Formula & Symmetry & System & Method & Remark & Result \\
\hline
Li2CuNbS4 & P31 & - & r2SCAN with independent particles and HSE06's gap, where absorption reaches 1 per μm & by direct transitions alone, 0.20 eV above the indirect gap & optical absorption edge taken at α = 1 μm⁻¹ 3.24 eV \\
B$_{2}$S$_{3}$ & P1, No. 1 & gap: G0W0, wavelength: 589, thickness: 500 & r2SCAN with independent particles and G0W0's gap, where absorption reaches 1 per μm & by direct transitions alone, 0.03 eV above the indirect gap & optical absorption edge taken at α = 1 μm⁻¹ 4.09 eV \\
ThTeS & Pnma & - & an independent-particle absorption spectrum (r2SCAN+rVV10, shifted to HSE06's gap) & - & optical absorption edge taken at α = 1 μm⁻¹ 1.76 eV; electronic contribution to the relative permittivity at the independent-particle level 10.65; polarization anisotropy of the absorption onset 0.16 eV; calculated energy of the absorption threshold above the fundamental gap 1.05 eV \\
half-Heusler AsLiMg & - & - & r2SCAN+rVV10 with independent particles and r2SCAN+rVV10's gap, where absorption reaches 1 per μm & by direct transitions alone, 0.71 eV above the indirect gap & optical absorption edge taken at α = 1 μm⁻¹ 2.42 eV \\
IOSb & P2$_{1}$, No. 4 & - & an independent-particle absorption spectrum (r2SCAN, shifted to HSE06's gap) & - & optical absorption edge taken at α = 1 μm⁻¹ 2.29 eV; electronic contribution to the relative permittivity at the independent-particle level 5.28; polarization anisotropy of the absorption onset 1.01 eV; Δn at 350 nm 0.268; n(350 nm) 2.32; calculated energy of the absorption threshold above the fundamental gap 0.01 eV \\
1T'''-MoS$_{2}$ & P31m, No. 157 & - & r2SCAN+D4 with independent particles and r2SCAN+D4's gap, where absorption reaches 1 per μm & - & optical absorption edge taken at α = 1 μm⁻¹ 0.68 eV \\
LiTaMoO6 & P21/c & gap: G0W0, wavelength: 285, thickness: 500 & r2SCAN with independent particles and G0W0's gap, where absorption reaches 1 per μm & - & optical absorption edge taken at α = 1 μm⁻¹ 3.73 eV \\
InGa2Se3 & Cm & gap: HSE06, wavelength: 589, thickness: 500 & r2SCAN with independent particles and HSE06's gap, where absorption reaches 1 per μm & - & optical absorption edge taken at α = 1 μm⁻¹ 1.87 eV \\
GeTe & Cmc2$_{1}$, No. 36 & - & r2SCAN+rVV10 with independent particles and HSE06's gap, where absorption reaches 1 per μm & by direct transitions alone, 0.44 eV above the indirect gap & optical absorption edge taken at α = 1 μm⁻¹ 1.30 eV \\
KORb$_{2}$S$_{3}$Ta & Cm, No. 8 & gap: HSE06, wavelength: 1064, thickness: 500 & r2SCAN with independent particles and HSE06's gap, where absorption reaches 1 per μm & - & optical absorption edge taken at α = 1 μm⁻¹ 3.95 eV \\
LiIn3Br6 & P21/c & - & r2SCAN+rVV10 with independent particles and HSE06's gap, where absorption reaches 1 per μm & by direct transitions alone, 0.39 eV above the indirect gap & optical absorption edge taken at α = 1 μm⁻¹ 2.58 eV \\
AgAsMoO$_{6}$ & P2$_{1}$2$_{1}$2$_{1}$, No. 19 & - & r2SCAN with independent particles and HSE06's gap, where absorption reaches 1 per μm & by direct transitions alone, 0.09 eV above the indirect gap & optical absorption edge taken at α = 1 μm⁻¹ 3.46 eV \\
K3CuAu2As2 & C2/m & - & r2SCAN+rVV10 with independent particles and HSE06's gap, where absorption reaches 1 per μm & by direct transitions alone, 0.07 eV above the indirect gap & optical absorption edge taken at α = 1 μm⁻¹ 1.46 eV \\
KCuZrSe3 & Cmcm & - & r2SCAN+rVV10 with independent particles and HSE06's gap, where absorption reaches 1 per μm & - & optical absorption edge taken at α = 1 μm⁻¹ 1.04 eV \\
AuI$_{3}$K & C2/m, No. 12 & - & r2SCAN+rVV10 with independent particles and HSE06's gap, where absorption reaches 1 per μm & by direct transitions alone, 0.02 eV above the indirect gap & optical absorption edge taken at α = 1 μm⁻¹ 1.05 eV \\
O$_{2}$Th & Fm$\bar{3}$m, No. 225 & - & an independent-particle absorption spectrum (r2SCAN, shifted to HSE06's gap) & by direct transitions alone, 0.23 eV above the indirect gap & optical absorption edge taken at α = 1 μm⁻¹ 6.35 eV \\